Simulation summary

With LDA on r2SCAN+rVV10 geometries, we obtain for a vacancy of O at the 180° domain wall on (110) in polar orthorhombic (Pca21) Hf0.5Zr0.5O2 (with the tetragonal pattern reversed and the polar layers in register, cations ordered in planes that alternate along c, charge 0, defect at (0.25, 0.25, 0.25) of the non-polar parent's cell, 4-fold O site, one defect per 74 Å² of wall) (remark: not checked against measurements) a defect–domain-wall binding energy (positive = attractive) of 0.053 eV and an absolute value of the defect energy difference between the two domains of 0.037 eV.
Calculations on the Mg_Ga–Hf_Ga complex at a (10-10)-oriented 180° domain wall in wurtzite-phase GaN (zigzag IDB*, q = 0, defect sites (0.333, 0.667, 0) and (-0.667, -0.333, 0) in the nonpolar parent cell, 1 defect per 99 Å²) with r2SCAN+rVV10 (remark: not checked against measurements) yield a defect–domain-wall binding energy (positive = attractive) of 0.160 eV and an absolute value of the defect energy difference between the two domains of 0.000 eV.
Calculations on Si impurity replacing Hf at the 180° DW on (010) in the polar o-phase (Pca2_1) of Hf0.5Zr0.5O2 (with tetragonal displacements inverted across the wall and no slip of the polar layers, giving local Pbca order, alternating cation planes normal to c, charge state 0, defect occupying (0, 0, 0) in reduced coordinates of the nonpolar parent, 53 Å² of wall per defect) with LDA on r2SCAN+rVV10 geometries (remark: not checked against measurements) yield a defect–domain-wall binding energy (positive = attractive) of 0.011 eV and an absolute value of the defect energy difference between the two domains of 0.001 eV.
Calculations on wz-GaN with V_Ga at the 180° DW on (21-30) (IDB* wall with one kink per 2.5 unit cells, moving by kink propagation, q = -3, wall area per defect 87 Å²) with r2SCAN+rVV10 (remark: not checked against measurements; uncorrected for its images' field, which can attract the wall) yield a defect–domain-wall binding energy (positive = attractive) of 0.607 eV and an absolute value of the defect energy difference between the two domains of 0.000 eV.
Calculations on a vacancy of O at the 180° domain wall on (010) in polar orthorhombic (Pca21) HfO2 (with the tetragonal pattern reversed and the polar layers in register, which is locally Pbca, charge 0, defect at (0.25, 0.75, 0.25) of the non-polar parent's cell, 3-fold O site, one defect per 106 Å² of wall) with r2SCAN on r2SCAN+rVV10 geometries (remark: not checked against measurements) yield a defect–domain-wall binding energy (positive = attractive) of 0.011 eV and an absolute value of the defect energy difference between the two domains of 0.002 eV.
Calculations on B_Al at the 180° domain wall parallel to (21-30) in hexagonal wurtzite AlN (IDB*-type domain wall, kink period 2½ cells, stepping by propagation of existing kinks, biaxially strained -2% normal to the polar direction, charge 0, one defect for every 81 Å² of wall) with r2SCAN on r2SCAN+rVV10 geometries (remark: not checked against measurements) yield a defect–domain-wall binding energy (positive = attractive) of 0.307 eV and an absolute value of the defect energy difference between the two domains of 0.000 eV.
With LDA on r2SCAN+rVV10 geometries, we obtain for Ca in place of Hf paired with a vacancy of O at the 180° domain wall on (010) in polar orthorhombic (Pca21) Hf0.5Zr0.5O2 (with the tetragonal pattern reversed and the polar layers in register, which is locally Pbca, cations ordered in planes that alternate along c, charge 0, defect at (0, 0, 0) and (0.25, -0.25, 0.25) of the non-polar parent's cell, 3-fold O site, one defect per 53 Å² of wall) (remark: not checked against measurements) a defect–domain-wall binding energy (positive = attractive) of 0.079 eV and an absolute value of the defect energy difference between the two domains of 0.001 eV.
With HSE06 on r2SCAN+rVV10 geometries, we obtain for Sr impurity replacing Hf at the 180° DW on (010) in the polar o-phase (Pca2_1) of HfO2 (wall without tetragonal-mode reversal or polar-layer shift, one q = -2 defect per 53 Å² of wall, located at (0, 0, 0) in the non-polar parent cell) (remark: not checked against measurements; the wall slides freely from some places; uncorrected for its images' field, which can attract the wall) a defect–domain-wall binding energy (positive = attractive) of 0.183 eV.
With r2SCAN on r2SCAN+rVV10 geometries, we obtain for Hf in place of Zr at the 180° domain wall on (010) in polar orthorhombic (Pca21) ZrO2 (with the tetragonal pattern kept and the polar layers in register, charge 0, defect at (0, 0, 0) of the non-polar parent's cell, one defect per 54 Å² of wall) (remark: not checked against measurements) a defect–domain-wall binding energy (positive = attractive) of 0.001 eV and an absolute value of the defect energy difference between the two domains of 0.001 eV.
With HSE06 on r2SCAN+rVV10 geometries, we obtain for wz-AlN with V_N at the 180° DW on (10-10) (inversion domain boundary of zigzag IDB* type, charge state +3, wall area per defect 185 Å²) (remark: not checked against measurements; uncorrected for its images' field, which can attract the wall) a defect–domain-wall binding energy (positive = attractive) of 0.511 eV and an absolute value of the defect energy difference between the two domains of 0.000 eV.